At the mBEEF level, BaMgAuZn (R3m) (remark: doubtful: it includes the strain energy of another functional's geometry) shows an energy of formation of -0.53 eV per atom. At the HSE06 level, In4P2AsSb (P3m1) (remark: doubtful: it includes the strain energy of another functional's geometry) shows an energy of formation of -0.26 eV per atom. At the WC level, GaAl6N7 (Imm2) (remark: doubtful: it includes the strain energy of another functional's geometry) shows an energy of formation of -1.51 eV per atom. At the MS-PBEl level, Hf3PdCu2Zn3 (P-62m) (remark: doubtful: it includes the strain energy of another functional's geometry) shows an energy of formation of -0.35 eV per atom. At the HSE06 level, Cs2KRhCl6 (Fm-3m) shows an energy of formation of -1.66 eV per atom. According to r2SCAN, Hf2TiVO8 (Imm2) has an energy of formation of -3.40 eV per atom. At the SevenNet-l3i5+D3(BJ) (machine-learned potential) level, CaF2 (Pnma) shows an energy of formation of -4.01 eV per atom. As measured, CaF2 (Fm-3m) has a formation enthalpy of -1219.6 kJ/mol, or -4.2134 eV/atom. According to PET-OMAD-S (machine-learned potential), Sn4S5 (I4/m) has an energy of formation of -0.44 eV per atom. According to PET-MAD-S 1.6 (machine-learned potential), RbLiH2Br2Cl2 (C2) has an energy of formation of -1.26 eV per atom. According to PBEsol, Ag3PtCu2Al10 (Amm2) has an energy of formation of -0.14 eV per atom. At the PBEsol level, InSbNb2O8 (C2) shows an energy of formation of -2.21 eV per atom. At the r2SCAN level, Mg6Y6PdPtAg2Al2 (P-6) shows an energy of formation of -0.52 eV per atom. At the r2SCAN level, TiHfZr7 (P-6m2) shows an energy of formation of 0.01 eV per atom. At the r2SCAN level, BaAg4As2 (P42/mnm) shows an energy of formation of -0.41 eV per atom. At the PET-OMAD-S (machine-learned potential) level, ordered Hf0.5Ti1.5Ga (Pmc21) shows an energy of formation of -0.37 eV per atom. According to r2SCAN, Zn3BiI3 (Pm) has an energy of formation of -0.49 eV per atom. According to r²SCAN+SOC, TiTaB3 (Cmcm) (remark: doubtful: it includes the strain energy of another functional's geometry) has an energy of formation of -1.01 eV per atom. At the OFR2 level, TiCu5 (F-43m) shows an energy of formation of -0.02 eV per atom. At the HSE06 level, FrSnTe3 (P-1) shows an energy of formation of -0.55 eV per atom. At the LDA level, CaAl3Ge (P1) (remark: doubtful: it includes the strain energy of another functional's geometry) shows an energy of formation of -0.27 eV per atom. At the optPBE-vdW level, Sc3In2AlN6 (P2/m) (remark: doubtful: it includes the strain energy of another functional's geometry) shows an energy of formation of -1.09 eV per atom. At the r2SCAN level, In2SbSe (P4/mmm) shows an energy of formation of -0.35 eV per atom. According to HSE06, CaCu2In (Pmma) (remark: doubtful: it includes the strain energy of another functional's geometry) has an energy of formation of -0.25 eV per atom. At the SevenNet-0 (machine-learned potential) level, TiCo6Sn6 (P6/mmm) shows an energy of formation of -0.13 eV per atom. According to SevenNet-l3i5 (machine-learned potential), ordered Ba2Si0.5Ge0.5 (R-3m) has an energy of formation of -0.39 eV per atom. At the r2SCAN level, BaSc2Ni9 (R-3m) (remark: doubtful) shows an energy of formation of -0.18 eV per atom. At the BEEF-vdW level, ZrTi5N (Cm) shows an energy of formation of -0.49 eV per atom. At the rev-vdW-DF2 level, ScGe2BiTe5 (R3m) shows an energy of formation of -0.43 eV per atom. According to N12, NbMo2Se4Te2 (Cm) (remark: doubtful: it includes the strain energy of another functional's geometry) has an energy of formation of -0.62 eV per atom. According to rVV10, Zn2HgS3 (P1) has an energy of formation of -0.53 eV per atom. At the PET-OMAD-S (machine-learned potential) level, ordered Cu4Sn0.5Ge0.5 (P422) shows an energy of formation of 0.13 eV per atom. According to LDA, a two-dimensional crystal of MoTlOCl4 (C2) (1L) (remark: doubtful) has an energy of formation of -1.42 eV per atom.